| Crystal | Symmetry | Method | Remark | Result |
|---|---|---|---|---|
| Pb3S2Se | C2/c | PET-MAD-S 1.6 (machine-learned potential) | - | shear modulus (Hill average) 25.33 GPa; Young's modulus (Hill average) 65.57 GPa; Poisson's ratio (Hill average) 0.294; longitudinal speed of sound in a polycrystal 3.371 km/s; transverse speed of sound in a polycrystal 1.820 km/s; elastic Debye temperature 199.9 K |
| La2ZnGa2 | C2/m | SevenNet-0 (machine-learned potential) | - | shear modulus (Hill average) 11.37 GPa; Young's modulus (Hill average) 31.64 GPa; Poisson's ratio (Hill average) 0.392; longitudinal speed of sound in a polycrystal 3.187 km/s; transverse speed of sound in a polycrystal 1.345 km/s; elastic Debye temperature 153.8 K |
| YbPd2Pt | P4/mmm | PET-OMat-S (machine-learned potential) | - | shear modulus (Hill average) 61.81 GPa; Young's modulus (Hill average) 162.5 GPa; energy of mixing from YbPt3 and YbPd3 in the Pm-3m structure -8.644 meV/atom; Poisson's ratio (Hill average) 0.314; longitudinal speed of sound in a polycrystal 4.016 km/s; transverse speed of sound in a polycrystal 2.090 km/s |
| W2AlGe3 | Amm2 | PET-OMAD-S (machine-learned potential) | - | shear modulus (Hill average) 125.2 GPa; Young's modulus (Hill average) 304.5 GPa; highest zone-centre vibration of the computed cell 344.5 cm⁻¹; energy of mixing from WGe2 and WAl2 in the I4/mmm structure -48.74 meV/atom; Poisson's ratio (Hill average) 0.216; longitudinal speed of sound in a polycrystal 5.506 km/s |
| Li2TlAsSe2S2 | Fmm2 | SevenNet-0 (machine-learned potential) | doubtful: it relaxed to a cell whose proportions differ from the given one's by over 8% | shear modulus (Hill average) 6.41 GPa; Young's modulus (Hill average) 17.39 GPa; highest zone-centre vibration of the computed cell 327.9 cm⁻¹; energy of mixing from Li2TlAsS4 and Li2TlAsSe4 in the I-42m structure 3.633 meV/atom; Poisson's ratio (Hill average) 0.356; longitudinal speed of sound in a polycrystal 2.562 km/s |
| Sc2In2GaN5 | C2/m | SevenNet-l3i5 (machine-learned potential) | - | shear modulus (Hill average) 90.48 GPa; Young's modulus (Hill average) 233.4 GPa; Poisson's ratio (Hill average) 0.290; longitudinal speed of sound in a polycrystal 6.902 km/s; transverse speed of sound in a polycrystal 3.753 km/s; elastic Debye temperature 546.4 K |
| MgB2F8 | C2/m | rVV10 | - | shear modulus (Hill average) 20.42 GPa; Young's modulus (Hill average) 46.70 GPa; Poisson's ratio (Hill average) 0.144 |
| Cs6RbKAu4P4 | Cm | PET-MAD-S 1.6 (machine-learned potential) | - | shear modulus (Hill average) 6.64 GPa; Young's modulus (Hill average) 17.84 GPa; highest zone-centre vibration of the computed cell 283.7 cm⁻¹; energy of mixing from Cs3KAu2P2 and Cs3RbAu2P2 in the Pm structure -0.234 meV/atom; Poisson's ratio (Hill average) 0.343; longitudinal speed of sound in a polycrystal 2.226 km/s |
| SrTaNO2 | Pmc21 | PBEsol | - | shear modulus (Hill average) 97.08 GPa; Young's modulus (Hill average) 245.4 GPa; Poisson's ratio (Hill average) 0.264; longitudinal speed of sound in a polycrystal 6.166 km/s; transverse speed of sound in a polycrystal 3.492 km/s; elastic Debye temperature 490.1 K |
| W4RuIr3 | Fmm2 | PET-OMAD-S (machine-learned potential) | - | shear modulus (Hill average) 158.1 GPa; Young's modulus (Hill average) 408.1 GPa; highest zone-centre vibration of the computed cell 239.2 cm⁻¹; energy of mixing from WIr and WRu in the Pmma structure -9.595 meV/atom; Poisson's ratio (Hill average) 0.290; longitudinal speed of sound in a polycrystal 5.174 km/s |
| Hg5S2Se2Te | I-4m2 | PET-MAD-S 1.6 (machine-learned potential) | - | shear modulus (Hill average) 13.25 GPa; Young's modulus (Hill average) 36.34 GPa; elastic constant C11 71.89 GPa; elastic constant C12 27.81 GPa; elastic constant C13 42.04 GPa; elastic constant C33 54.82 GPa |
| Ag2CdGeTeS3 | P1 | PET-OMat-S (machine-learned potential) | - | shear modulus (Hill average) 14.78 GPa; Young's modulus (Hill average) 39.91 GPa; highest zone-centre vibration of the computed cell 330.1 cm⁻¹; energy of mixing from Ag2CdGeTe4 and Ag2CdGeS4 in the I-4 structure 18.79 meV/atom; Poisson's ratio (Hill average) 0.350; longitudinal speed of sound in a polycrystal 3.570 km/s |
| TiMo2 | I4/mmm | EAM (force field) | - | shear modulus (Hill average) 96.14 GPa; Young's modulus (Hill average) 248.8 GPa; elastic constant C11 329.6 GPa; elastic constant C12 146.4 GPa; elastic constant C13 144.0 GPa; elastic constant C33 289.4 GPa |
| Na2MgZrSe4 | P2/m | MACE-MPA-0 (machine-learned potential) | - | shear modulus (Hill average) 24.84 GPa; Young's modulus (Hill average) 62.07 GPa; Poisson's ratio (Hill average) 0.249; longitudinal speed of sound in a polycrystal 4.214 km/s; transverse speed of sound in a polycrystal 2.434 km/s; elastic Debye temperature 280.3 K |
| MgAs4 | P21/c | PBEsol | - | shear modulus (Hill average) 26.66 GPa; Young's modulus (Hill average) 67.70 GPa; highest zone-centre vibration of the computed cell 293.1 cm⁻¹; Poisson's ratio (Hill average) 0.270; longitudinal speed of sound in a polycrystal 4.255 km/s; transverse speed of sound in a polycrystal 2.388 km/s |
| Nb4NiAs | P4/mcc | MACE-MPA-0 (machine-learned potential) | - | shear modulus (Hill average) 66.08 GPa; Young's modulus (Hill average) 178.0 GPa; elastic constant C11 262.9 GPa; elastic constant C12 157.9 GPa; elastic constant C13 155.6 GPa; elastic constant C33 278.4 GPa |